formula & space group & system & method & remark & result \\
\hline
AgSbOS & No. 129 & - & r2SCAN+D4 & - & calculated electronic band gap 0.5 eV \\
AlB5N6 & No. 5 & indium at the boron position (site 2 of 3), 1 out of 20 & SOGGA & doubtful: it includes the strain energy of another functional's geometry & substitution energy 5.9 eV \\
MnY2Se2S2 & No. 74 & - & PET-OMat-S (machine-learned potential) & - & cell volume per atom 26 Å3/atom \\
Ga5InS6 & No. 156 & zinc at the indium position, 1 out of 4 & MACE-MPA-0+D3(BJ) (machine-learned potential) & - & substitution energy 0.1 eV \\